1. bare Pt(111) slab, one impact of a neutral 4 eV Xe atom, incidence angle 45° from the surface normal, impact parameters 0.88 and 1.29 Å to two top-layer Pt atoms, slab at 0 K: r2SCAN molecular dynamics (remark: one trajectory, not a mean) greatest depth of the Xe (below the host's highest atom, negative above it) -1.98 Å, closest approach of the projectile to any Pt atom 2.29 Å, greatest recoil energy of any of the slab's Pt atoms 0.80 eV